Computed values

- Ge6AsTe6Br3 (space group R3m, #160), (11-20) surface: r²SCAN+rVV10 surface energy 0.4 J/m2